DFT results

[RPBE//r2SCAN+rVV10] Si(111), with one H on each top Si atom, etch step (*Si)GeCl3 → *SiCl + GeCl2(g) (GeCl2 leaving), 1.15 nm² cell (remark: r2SCAN+rVV10 missed its lab check on barriers): activation energy = 1.03 eV, ΔE‡_rev (adsorbed products → TS) = 1.06 eV
[rev-vdW-DF2//r2SCAN+rVV10] non-crystalline SiO2 with 4.1 surface OH groups per square nanometer, reaction MoF6 → MoF5* + F* at a full inhibitor layer of bis(dimethylamino)dimethylsilane (bound by SiMe2(NMe2)2 + H* → SiC4H12N* + C2H7N; 2.1 per nm²), less one molecule per cell,, slab cell with a surface area of 1.45 nm² (remark: not checked against measurements; its electronic state is in doubt; one patch of a glass that a learned potential made; the reference layer relaxed to a lower form; the slab has a lower form): activation barrier relative to the adsorbed state = 1.83 eV